DFT results

When MgCd5Zn4Sn2 [I4/mmm] is calculated with HISS, the atomic volume is 20.6 Å³ per atom. When lanthanum platinum silicide (LaPtSi) [I4_1md] is calculated with HSE12, the lowest zone-center optical phonon frequency (negative if imaginary) is 65.87 1/cm. We ran PBEsol+U on potassium lanthanum tin oxide (KLaSn2O6) [Imm2] and found that its effective mass of electrons is 0.41 mₑ. When PdAu2Sn4 [R-3m] is calculated with hybrid DFT (HSE06), the K0 is 83 GPa. We ran DFT (r2SCAN) on the Ti-V-Ru compound TiV3Ru4 [Im-3m] and found that its total magnetic moment per atom is 0.30 μB per atom. We ran hybrid DFT (HSE06) on the La-Ag-Sn compound LaAgSn [F-43m] and found that its electronic density of states near the Fermi level (within about 0.2 eV) is 0.071 states/eV per atom. When the Pt-In compound Pt5In [P-62m] is calculated with LDA (VWN), the electronic density of states near the Fermi level (within about 0.2 eV) is 1.082 states/eV per atom. We ran DFT-LDA on rock salt HfC [Fm-3m] and found that its atomic volume is 12.0 Å³ per atom. We ran DFT (r2SCAN) on indium bismuth tantalum oxide (InBiTa2O8) [P-1] and found that its atomic volume is 12.7 Å³ per atom. When the Y-Zn-Mg compound Y2Zn6Mg [P-3m1] is calculated with BEEF-vdW (remark: doubtful: it includes the strain energy of another functional's geometry), the enthalpy of formation is -0.27 eV/atom. We ran DFT (r2SCAN) on Ga5N2As3 [R3m] (at 6 GPa) and found that its lowest zone-center optical phonon frequency (negative if imaginary) is 45.64 1/cm. When the Au-Cu-Zn compound Au2CuZn4 [R-3m] is calculated with DFT (r2SCAN), the enthalpy of formation is -0.17 eV/atom. When CsIrSe2 [P63/mmc] is calculated with B3LYP, the calculated direct gap Eg,dir is 2.389 eV. We ran DFT (r2SCAN) on Ga2SiTe [I-42d] and found that its calculated bandgap energy is 1.11 eV. When In4NP2As [P-4m2] is calculated with DFT (PBEsol), the K0 is 74 GPa. We ran DFT (r2SCAN) on the Al-Cu compound AlCu3 [Cmmm] (using the NiCu3 cell parameters) and found that its total EPC strength λ is 0.217 and its electron mean free path at 300 K is 22.91 nm.